Computed values

Calculations on V substituting for Cr in Cr4AgZnS8 [F-43m] (25% V) with PBEsol yield a lattice parameter a of 9.945 Å, an average distance from the dopant site to its 6 nearest neighbors of 2.375 Å and a relative change in volume per atom of 0.505 %.
With HSE06, we obtain for the (110) face of Zr₂Ag₃ [I4/mmm] (4.7 Å thick layer) an electronic density of states near the Fermi level (within about 0.2 eV) of 0.599 states/eV per atom.
With r2SCAN, we obtain for the (111) face of Po [Pm3̄m] (11.4 Å thick layer) a mean nearest-neighbour distance of 3.255 Å, a slab thickness between the outermost nuclei of 9.729 Å and a shortest interatomic distance of 3.254 Å.
With PET-MAD-S 1.6 (machine-learned potential), we obtain for the (100) surface of PbTe2 [I4/mcm] (3.4 Å film) a surface energy per unit area of 0.4 J m⁻².
Calculations on the (110) face of FePdNi₄ [C2/m] (9.6 Å thick layer) with HSE06 (remark: doubtful: it includes the strain energy of another functional's geometry) yield a surface energy per unit area of 1.8 J m⁻².
Calculations on Ga substituting for Ge (site 2 of 2) in Ge2ZrTiO6 [R3m] (1 in 6) with OFR2 yield an energy of substitution of 0.6 eV.
Calculations on a neutral N interstitial in Au₃In [Pm3̄m] (32 atoms per supercell) with HSEsol yield an electronic density of states near the Fermi level (within about 0.4 eV) of 0.285 states/eV per atom.
With r2SCAN, we obtain for a thin film exposing the (110) face of MgMnRhPt (around 9 angstroms thick, outermost magnesium swapped out for zinc) an electron work function of 4.6 eV.
With r2SCAN, we obtain for Sr₄Sn₂PO₇ [Cmm2] (pair in the far arrangement) a cell spin magnetic moment of 2 Bohr magnetons, a maximum local spin moment of 0.480 Bohr magnetons and an E(pair) − E(isolated defects) of -0.975 eV.
Calculations on the (110) face of Au₅In [P2/m] (11.4 Å thick layer) with r2SCAN+D3(BJ)+SOC (remark: doubtful: the cells may differ in a second way, such as a distortion that only some of them made, so their differences needn't come from the stated change) yield an electron work function of 4.7 eV.
With HSE06, we obtain for Hf₂GeSb [P6₃/mmc] an electronic density of states near the Fermi level (within about 0.4 eV) of 0.384 states/eV per atom.
Calculations on the (001) face of MnTiF₆ [Fm3̄m] (15.8 Å thick layer) with WC (remark: doubtful: it includes the strain energy of another functional's geometry) yield a surface energy per unit area of 0.2 J m⁻².
Calculations on Rh₂NiAl₃ [P4/mmm] with OFR2 yield an average volume per atom of 13 Å³ per atom.
With LDA+U, we obtain for Mn substituting for V in α-V2O5 [Pmmn] (25% Mn) (remark: doubtful: it relaxed to a cell whose proportions differ from the given one's by over 8%) a cell spin magnetic moment of 2 Bohr magnetons and a maximum local spin moment of 1.688 Bohr magnetons.
With r2SCAN, we obtain for Ti₃RePd₁₀Cu₂ [Pmmm] (remark: doubtful: it includes the strain energy of another functional's geometry) an energy relative to the composition-weighted average of Ti₂Pd₅Cu and Re₂Pd₅Cu in their I4/mmm forms of -2.482 meV/atom.
With PBEsol, we obtain for a neutral vacant Sr site (next to 2 Ag, 2 Ge and 8 Si) in Sr₂AgGeSi₂ [Fmmm] (24-atom simulation cell, with respect to the elemental phases) an E_f of 3.5 eV.
With PBEsol, we obtain for the (010) face of KRuPb₂O₆ [P2₁/c] (9.4 Å thick layer) (remark: doubtful) a spin polarization near E_F of 23.91 %.
Calculations on Tc at the Mn position in a sheet of Mn₂NiO₈ (1 out of 6) with HSE06 yield an IP of 9.4 eV.
With HSE06, we obtain for the (101̄0) face of NiWP₂ [P6₃/mmc] (14.4 Å thick layer) an electron work function of 5.1 eV.
With MACE-MPA-0+D3(BJ) (machine-learned potential), we obtain for ordered WS₁.₅Te₀.₂₅Se₀.₂₅ [Pm] an average volume per atom of 19 Å³ per atom.
With HSE06, we obtain for ordered TiPtGe₀.₇₅Si₀.₂₅ [R3m] a theoretical max. energy gap near E_F of 1.642 eV and a theoretical energy separation between the highest filled and lowest empty states of 1.642 eV.
With LDA, we obtain for a sheet of NbOBr2 [C2] (1 layer) (remark: doubtful: it includes the strain energy of another functional's geometry) an enthalpy of formation of -2.0 eV atom⁻¹.
Calculations on the (010) face of BaAgBiTe₃ [P2₁/m] (4.5 Å thick layer) with PET-OMat-S+D3(BJ) (machine-learned potential) yield a surface energy per unit area of 0.5 J m⁻².
With PBEsol, we obtain for the (11-20) surface of LaNiGa [P63/mmc] (6.4 Å film) a theoretical E_gap of 0.0 eV.
With PET-MAD-S 1.6 (machine-learned potential), we obtain for a neutral Rh-on-Ga antisite in RhPdZnGa [P4mm] (32-atom cell, from the pure elements) an E_f of 1.8 eV.
With rev-vdW-DF2, we obtain for Cd at the Ta position (site 3 of 3) in TaSe₂ [P6̄m2] (1 out of 12) (remark: doubtful: it includes the strain energy of another functional's geometry) an energy of substitution of 3.1 eV.
Calculations on W at the Ti position (site 1 of 2) in D024 TiPt₃ (1 out of 8) with WC yield an electronic density of states near the Fermi level (within about 0.4 eV) of 0.609 states/eV per atom.
Calculations on AuZn₄Ga [P4/mmm] with PBEsol yield an enthalpy of formation of -0.1 eV atom⁻¹.
Calculations on Zn at the Mo position in MoAl₅ [R3̄c] (doped with 12.5% zinc) with HSE06 yield an electronic density of states near the Fermi level (within about 0.4 eV) of 0.257 states/eV per atom.
Calculations on As substituting for Cu in chalcopyrite CuAlS2 [I-42d] (1 in 10) with HSE06 yield an energy of substitution of 3.3 eV.
With r2SCAN, we obtain for a neutral Eu vacancy in LiEuPSe4 [Ama2] (28-atom cell) an electronic density of states near the Fermi level (within about 0.4 eV) of 0.649 states/eV per atom, a spin polarization near E_F of 62.42 %, a cell spin magnetic moment of 19.1 Bohr magnetons and a maximum local spin moment of 6.642 Bohr magnetons.
Calculations on YRh₂Sn [I4/mmm] with HSE06 yield an electronic density of states near the Fermi level (within about 0.2 eV) of 0.263 states/eV per atom and an average Fermi velocity of 7.774 10⁵ m/s.